Simulation summary

Compound; Space group; Method; net spin moment [μB/atom]
CsInO₂ (cesium indium oxide); C2/c, no. 15; DFT (r2SCAN); 0.00
WNiBe; Pnma; DFT (PBE); 0.00
LiMgCu; Pnma; DFT (r2SCAN); 0.00
Mo₂PdB₃ (molybdenum palladium boride); Cmcm, no. 63; DFT (r2SCAN); 0.00
GaNi₂OF₅; Pmn2₁, no. 31; r²SCAN+U; 0.00
intermetallic Cs₄Pb₉; I4mm, no. 107; DFT (PBE); 0.00
V2OF3; Amm2; r²SCAN+U; 0.83
intermetallic Na₂Au₂In; P4/mbm, no. 127; DFT (r2SCAN); 0.00